DFT results

At the r2SCAN level, MAX-phase Nb2GaC shows a solar-weighted absorptance of a planar surface of 47 %, a −ε′/ε″ (532 nm) of 0.00, an optical reflectance for 532 nm light of 49 %, a visible light transmittance of a film 10 nm thick of 23 % and a reflectance contrast between polarisations at 532 nm of 5 points.
According to r2SCAN+rVV10, Bi1 Sb2 Sc1 [R-3m, #166] has a mean atomic volume of 28.6 A^3/atom.
According to r2SCAN, LaPtSb [P63mc] has an electrical resistivity due to phonon scattering at 300 K in the direction of highest conductivity, calculated with r²SCAN of 55.37 μΩ-cm, a ρ_max/ρ_min over crystal directions in r2SCAN of 3.26, a phonon-limited resistivity at 77 K from the Ziman formula (r2SCAN) of 15.04 μΩ-cm, a temperature coefficient of the phonon-limited resistivity at 300 K in r2SCAN of 0.34 % per K, a Drude relaxation time at 300 K (r2SCAN) of 21.8 fs and a r2SCAN plasma frequency of 1.76 eV.
According to HSE06, trigonal Li2ZrF6 (remark: without LO-TO splitting) has a highest phonon wavenumber at q = 0 (without LO–TO splitting) of 579 cm^-1.
At the r2SCAN level, K1 Tl1 [Cmce, #64] shows a magnetization M of 0.00 μB/atom.
According to PBEsol with the coupling to phonons, In1 P3 [R-3m, #166] has a Sommerfeld constant γ of 1.98 mJ/(mol K²).
At the r2SCAN+rVV10 level, Ga1 Ge1 Hf2 Te2 [P-4m2, #115] shows a crystallographic density D_x of 9.94 g/cc, an E_compound − E_competing phases of 27 meV atom⁻¹, an E_coh of 4.99 eV/atom and a DOS at the Fermi level of 0.20 per eV per atom.
At the r2SCAN level, B2 Be2 O7 Th1 [Pnma, #62] (remark: without LO-TO splitting) shows a highest phonon wavenumber at q = 0 (without LO–TO splitting) of 1202 cm^-1.
According to r2SCAN, for the best-conducting or the mean polarisation, B5 Be1 Lu3 [P-62m, #189] has a ħω_p of the lowest plasmon (most conductive polarisation or polarisation average) of 18.90 eV.
At the r2SCAN level, Ac1 Bi1 Nb2 O8 [C2, #5] shows an E_compound − E_competing phases of 22 meV atom⁻¹.
According to r2SCAN+rVV10, ordered LaAs0.25P0.75 [Pm-3m, #221] has a mean atomic volume of 28.1 A^3/atom.
According to HSE06, Br1 Cs1 F2 [P4/mmm, #123] has a calculated minimum direct band gap of 4.17 eV.